{"compound": "2H-MoTe2", "system": "-1% uniaxial strain parallel to [0001]", "method": "DFT-LDA", "uniaxial tensile stress (negative in compression) [GPa]": -0.569}
{"compound": "tetragonal Ir5Al4Ge", "space_group": "No. 123", "system": "+2% uniaxial deformation along [110], cell otherwise fixed", "method": "GGA-PBEsol", "uniaxial tensile stress (negative in compression) [GPa]": 6.457}
{"compound": "L12-ordered Au3Cu", "system": "-3% uniaxial strain parallel to [111]", "method": "r2SCAN+D3(BJ)", "uniaxial tensile stress (negative in compression) [GPa]": -3.786}
{"compound": "monoclinic Cs2Cd2SPo2", "space_group": "No. 12", "system": "+3% uniaxial deformation along [001], cell otherwise fixed", "method": "DFT-LDA", "uniaxial tensile stress (negative in compression) [GPa]": 0.715}
{"compound": "monoclinic BaAl2O4", "space_group": "No. 5", "system": "-3.6% uniaxial deformation along [001], cell otherwise fixed", "method": "GGA-PBEsol", "uniaxial tensile stress (negative in compression) [GPa]": -5.323}
{"compound": "VCo3Al2", "space_group": "P4/mmm", "system": "+2.4% uniaxial strain along [001]", "method": "HSE06 hybrid DFT", "remark": "doubtful", "uniaxial tensile stress (negative in compression) [GPa]": 5.113}
{"compound": "hexagonal NaAcSbH", "space_group": "No. 187", "system": "+2% uniaxial deformation along [0001], cell otherwise fixed", "method": "SevenNet-l3i5+D3(BJ) (machine-learned potential)", "uniaxial tensile stress (negative in compression) [GPa]": 1.922}
{"compound": "zinc-blende InSb", "space_group": "No. 216", "system": "+1% uniaxial strain parallel to [110]", "method": "HSE06 hybrid DFT", "remark": "doubtful: the k-mesh, or the interpolation on it, may be too coarse", "uniaxial tensile stress (negative in compression) [GPa]": 0.917}
{"compound": "monoclinic SnGe5S2Te4", "space_group": "No. 8", "system": "-2% uniaxial strain parallel to [100]", "method": "GGA-PBEsol", "remark": "doubtful: the cells may differ in a second way, such as a distortion that only some of them made, so their differences needn't come from the stated change", "uniaxial tensile stress (negative in compression) [GPa]": -0.673}
{"compound": "PdCoO2 delafossite", "system": "+1.5% uniaxial strain parallel to [0001]", "method": "r2SCAN meta-GGA", "uniaxial tensile stress (negative in compression) [GPa]": 7.470}
{"compound": "rhombohedral Ba2LaTaO6", "space_group": "No. 148", "system": "+1.6% uniaxial strain parallel to [1-100]", "method": "GGA-PBEsol", "remark": "doubtful: the cells may differ in a second way, such as a distortion that only some of them made, so their differences needn't come from the stated change", "uniaxial tensile stress (negative in compression) [GPa]": 1.699}
{"compound": "tetragonal Sr2FeO2F2", "space_group": "No. 139", "system": "-2.4% uniaxial strain parallel to [110]", "method": "r2SCAN meta-GGA", "remark": "doubtful: two programs disagree under PBEsol", "uniaxial tensile stress (negative in compression) [GPa]": -4.533}
{"compound": "scheelite-type HfGeO4", "system": "+2.4% uniaxial deformation along [100], cell otherwise fixed", "method": "GGA-PBEsol", "uniaxial tensile stress (negative in compression) [GPa]": 9.668}
{"compound": "tetragonal SnSiO4", "space_group": "No. 82", "system": "-3.6% uniaxial strain parallel to [100]", "method": "HSE06 hybrid DFT", "remark": "doubtful: the run may have ended in a false, metastable or unconverged electronic or spin state", "uniaxial tensile stress (negative in compression) [GPa]": -1.576}
{"compound": "trigonal In4N3As", "space_group": "No. 156", "system": "-3.6% uniaxial strain parallel to [0001]", "method": "HISS", "uniaxial tensile stress (negative in compression) [GPa]": -6.240}
{"compound": "TiAl3-type NbGa3", "system": "-0.8% uniaxial strain parallel to [001]", "method": "r2SCAN meta-GGA", "uniaxial tensile stress (negative in compression) [GPa]": -2.094}
{"compound": "CdAs2", "space_group": "I4122", "system": "-1.5% uniaxial strain along [110]", "method": "TM", "uniaxial tensile stress (negative in compression) [GPa]": -0.962}
{"compound": "tetragonal Co2PdPt5", "space_group": "No. 139", "system": "+2.4% uniaxial deformation along [001], cell otherwise fixed", "method": "EAM (force field)", "uniaxial tensile stress (negative in compression) [GPa]": 8.157}
{"compound": "tetragonal Mg3Zn2Te5", "space_group": "No. 119", "system": "+2.25% uniaxial strain parallel to [001]", "method": "mBEEF", "uniaxial tensile stress (negative in compression) [GPa]": 0.862}
{"compound": "rhombohedral CdIn2SnO6", "space_group": "No. 146", "system": "+3% uniaxial deformation along [1-100], cell otherwise fixed", "method": "GGA-PBEsol", "uniaxial tensile stress (negative in compression) [GPa]": 7.385}
{"compound": "Cu2TeBr6", "space_group": "R-3", "system": "-1.2% uniaxial strain along [1-100]", "method": "HSE06+D3", "remark": "doubtful: the cell may not be fully relaxed", "uniaxial tensile stress (negative in compression) [GPa]": -0.306}
{"compound": "rhombohedral Ca2AgO6I", "space_group": "No. 146", "system": "+1.5% uniaxial strain parallel to [1-100]", "method": "r2SCAN meta-GGA", "uniaxial tensile stress (negative in compression) [GPa]": 1.424}
{"compound": "tetragonal LaAgOSe", "space_group": "No. 129", "system": "-2% uniaxial strain parallel to [001]", "method": "PBEsol+D3", "uniaxial tensile stress (negative in compression) [GPa]": -1.433}
{"compound": "hexagonal SrHgSi", "space_group": "No. 194", "system": "+1.6% uniaxial strain parallel to [0001]", "method": "r2SCAN meta-GGA", "remark": "doubtful: the k-mesh, or the interpolation on it, may be too coarse", "uniaxial tensile stress (negative in compression) [GPa]": 1.005}